{"formula": "Cu diffusion in Ir (bulk)", "xc": "RPBE", "remark": "the same calculation in r2SCAN missed its lab check", "energy barrier for migration of the pair formed by Cu on an Ir site and an Ir vacancy [eV]": 2.24}